Simulation summary

We ran r²SCAN on AuNa3O (space group Pm-3m, #221) and found that its effective mass of electrons is 0.29 m_e.
When BaCaSn (space group Pnma, #62) is calculated with r2SCAN+rVV10, the effective mass of electrons is 0.30 m_e.
We ran r2SCAN+rVV10 on Lu2Po4Sr (space group P2/m, #10) and found that its effective mass of electrons is 0.36 m_e.
When Ca2O4Ti (space group Pbam, #55) is calculated with r²SCAN, the effective mass of electrons is 2.36 m_e.
We ran r²SCAN on Ba3Li4N6Si2 (space group C2/m, #12) and found that its effective mass of electrons is 0.80 m_e.
We ran r²SCAN on KMgP (space group P4/nmm, #129) and found that its effective mass of electrons is 0.25 m_e.
When IO2Ta (space group Cmcm, #63) is calculated with r²SCAN, the effective mass of electrons is 0.50 m_e.
We ran r²SCAN on GeSi (space group P-6m2) and found that its effective mass of electrons is 0.38 m_e.